First-principles data

## Bi8 Ca8 Cl48 K7 Mg1 (space group P1)
DFT (PBEsol) results
remark: the magnetic order is undecided
net magnetization: 0.01 μ_B/atom

## Dy1 O6 Sr2 Ta1 (space group P2₁/c)
HSE06 hybrid DFT results
remark: 4f moments left out
net magnetization: 0.00 μ_B/atom

## Ge1 Ni1 O6 Te1 (space group P4₂nm)
r2SCAN meta-GGA results
net magnetization: 0.00 μ_B/atom

## O10 Ru3 Sr2 (space group C2/m)
r2SCAN+rVV10 results
net magnetization: 0.00 μ_B/atom